Calculated properties

r2SCAN on HSE06 geometries run on wurtzite aluminum nitride (P6_3mc), V_Al–S_N complex, charge -1, spin 1/2, about C1 symmetry, nucleus: Al with 4 N at 1.87 to 1.89 Å, 1.87 Å from the atom with the most spin (remark: the isotropic part lacks core polarization) finished: a_iso(²⁷Al) = -30.8 MHz, b(²⁷Al) = (A∥ − A_iso)/2 = 0.82 MHz
HSE06 hybrid DFT run on 4H-silicon carbide, H_i–Ti_Si complex, 4H polytype, charge 0, spin 1/2, on the quasi-cubic site of Si, about Cs symmetry, nucleus: Si with 4 C at 1.88 to 1.91 Å, 3.39 Å from the atom with the most spin (remark: this charge is never the stable one; the isotropic part lacks core polarization) finished: smallest-magnitude principal value of the ²⁹Si hyperfine tensor = -13.8 MHz, middle principal silicon-29 HFC value by magnitude = -13.9 MHz, largest-magnitude principal value of the ²⁹Si hyperfine tensor = -16.7 MHz
r2SCAN ΔSCF run on zinc-blende indium(III) phosphide, P_In–O_P complex, charge +1, atom: In with 1 O at 2.17 Å and 3 P at 2.55 to 2.58 Å, 2.2 Å from the defect (remark: such values missed their lab check, which had only other elements; one k-point can split like atoms by about 0.3 eV) finished: In 3d core-electron binding energy shift (ΔCEBE) relative to the pristine lattice = 0.37 eV, initial-state contribution to the In 3d core-level shift relative to the perfect crystal = 0.22 eV, core-hole screening component of the indium 3d XPS chemical shift vs. the defect-free crystal = 0.15 eV
LAK ΔSCF on r2SCAN geometries run on amorphous indium gallium oxide with an atomic In:Ga ratio of 1:2, O atom (neighbours Ga at 1.81 Å (which has 4 O), Ga at 1.88 Å (5 O), In at 2.14 Å (6 O)), no defects, quench #6 (remark: not checked against measurements; a learned potential made the glass) finished: O 1s core-level shift (CLS) from the mean O binding energy in the pristine film = -0.38 eV
DD-r2SCAN run on monoclinic hafnium dioxide (P2_1/c), W_Hf–Si_Hf complex, N↑ − N↓ equivalent to 2 μB at q = 0 and 1 μB at q = -1, higher-lying local minimum at q = -1 finished: (0/-) acceptor level above the valence band = 5.63 eV, (0/-) acceptor level below the conduction band = 0.95 eV
PBEsol on HSE06 geometries run on zircon-type hafnium orthosilicate, Ti_Hf–Al_Si complex, charge +2, spin 3/2, about C1 symmetry, nucleus: Hf with 8 O at 2.05 to 2.31 Å, 4.05 Å from the atom with the most spin (remark: hardly checked against measurements for such a metal; the isotropic part lacks core polarization) finished: A_iso(¹⁷⁷Hf) = -4.63 MHz, ¹⁷⁷Hf anisotropic hyperfine parameter b (A∥ = a + 2b) = 0.11 MHz
G0W0@ωB97X-D3(BJ)//ωB97X-D3(BJ) run on gaseous HiPr-amd, name: N,N'-diisopropylacetamidine (remark: not checked against measurements) finished: vertical ionization energy from occupied level 19 (counted from the HOMO, degenerate levels as one) = 22.2 eV, vertical ionization energy from occupied level 20 (counted from the HOMO, degenerate levels as one) = 23.2 eV, vertical ionization energy from occupied level 21 (counted from the HOMO, degenerate levels as one) = 23.8 eV, vertical ionization energy from occupied level 22 (counted from the HOMO, degenerate levels as one) = 24.8 eV, vertical ionization energy from occupied level 23 (counted from the HOMO, degenerate levels as one) = 27.0 eV, vertical ionization energy from occupied level 24 (counted from the HOMO, degenerate levels as one) = 29.2 eV
r2SCAN+rVV10 run on TiN/o-Hf0.5Zr0.5O2/TiN stack in short circuit ((001)-oriented Pca2_1 film, Ti-terminated (111) electrodes), 8 cation planes thick, ordered alloy, rock-salt TiN strained to fit the film, abrupt single-domain model, polarization counted from cubic fluorite, with W in place of all the outermost cations and 1 O added for each outermost cation at its top interface, polarized toward the top interface (remark: not checked against measurements; sensitive to spin; the reference film became distorted at an interface) finished: ΔΦBn (top interface, vs. stoichiometric interface) = 1.86 eV
transition-state theory on r2SCAN+rVV10 run on amorphous Zr2Al2O7, reaction Al-O + H2 → Al-H + H-O of one molecule with one Al-O bond, at one 1.83 Å bond picked as typical, with the attacked Al bonded to 5 O, and the leaving O to 2 Al and 1 Zr at angles of 105° and 152° to the bond (remark: not checked against measurements; a learned potential made the glass; other bonds change too; may be several orders of magnitude too high; the search is unsure in glasses with a metal; no tunnelling or back reaction) finished: log₁₀ k (k in s⁻¹, from the reactant complex, 25 °C) = -11.9, log₁₀ of the pseudo-first-order rate constant per bond in s⁻¹, in equilibrium with gas at 1 bar and 25 °C = -29.7
PBEsol ΔSCF on r2SCAN+rVV10 geometries run on bare Cu(100) surface, O atom (bonded to H and C) of intact adsorbed acetic acid, adsorbate coverage of 0.99 per nm² (remark: not checked against measurements) finished: O 1s CLS with the bare substrate's work function added, vs. gaseous AcOH (O site bonded to H and C) = -1.89 eV
HSE06 hybrid DFT run on corundum (aluminium oxide), In_Al center, most stable configuration of each charge state (remark: the supercell may bias an open shell's anisotropy; not checked against measurements) finished: minimum principal component of the elastic dipole tensor, charge state +1, Fermi level at the valence band maximum (positive for expansion) = 15.0 eV, middle eigenvalue of the elastic dipole tensor, charge state +1, EF at the valence band maximum (positive for lattice expansion) = 17.5 eV, P_max(q = +1, EF = E_VBM), largest eigenvalue of the elastic dipole tensor (positive = expansion) = 21.5 eV
r2SCAN meta-GGA run on Mg diffusion along the Σ3 (112)[1-10] symmetric tilt grain boundary in fcc Rh (remark: this method missed its lab check) finished: segregation energy from the energetically most favorable site in bulk rhodium (negative if exothermic) = -0.16 eV